We ran ωB97X-D3(BJ) on gaseous AsMe2(NEt2)⁺ (doublet, cation of: (diethylamino)dimethylarsine) and found that its Hirshfeld charge on As is 0.41 e, its net charge on each methyl ligand from Hirshfeld population analysis is 0.09 e, its Hirshfeld fragment charge q(NEt2) is 0.40 e, its Hirshfeld spin density on As is 0.29, its Hirshfeld ρs per Me ligand is 0.06 and its Hirshfeld spin on the diethylamide ligand is 0.59.

When gaseous AsCl2(OiPr)⁺ (doublet, cation of: dichloro(isopropoxy)arsine) is calculated with ωB97X-D3(BJ) (remark: the ion is at best metastable), the Hirshfeld charge on As is 0.61 e, the least positive Hirshfeld partial charge among the chlorine atoms is 0.09 e, the most positive Hirshfeld charge on a single Cl atom is 0.11 e, the total Hirshfeld charge of the OCH(CH₃)₂ fragment is 0.20 e, the Hirshfeld spin density on As is 0.43 and the minimum Hirshfeld spin population on any Cl atom is 0.16.